Calculated properties

* Cs$_{2}$SiH$_{6}$ (P$\bar{3}$m1, no. 164), neutral native Cs interstitial, 54-atom host supercell, chemical potentials taken from the elemental phases: HSE06 hybrid DFT (remark: doubtful: it includes the strain energy of another functional's geometry) energy of formation 4.4 eV